Task: estimate the DFT (PBE) result for PdNiAs (P6̄2m) (uniaxially strained by +3.6% along [112̄0]).
Answer: average lateral strain -1.380 %

Task: estimate the PBE+D3(BJ) result for In3GaTeSe3 (P3m1) (-3.6% uniaxial strain along [1-100]).
Answer: average lateral strain 1.002 %

Q: What does DFT (PBE) give for HfNb₂V₃N₆ (P3m1) (uniaxially strained by -1% along [112̄0])?
A: The average lateral strain is 0.233 %.

Q: What does DFT (PBEsol) give for lanthanum yttrium sulfide (P3m1) (uniaxially strained by -0.5% along [112̄0])?
A: The average lateral strain is 0.244 %.